WSi2 (tungsten disilicide) (I4/mmm, no. 139), one extra Ta atom, having taken the site of one W, which it pushed off
functional: DFT-r2SCAN
local magnetic moment on Ta: 0 μ_B
relaxation volume: 30.9 Å3
closest Ta-Si contact: 2.49 Å
closest Ta-W contact: 3.22 Å